PBEsol run on cubic Al1 F4 Li1 (P4̄3m, cubic), (1 1 0) surface plane, 5.9-Å-thick slab finished: calculated Eg = 6.86 eV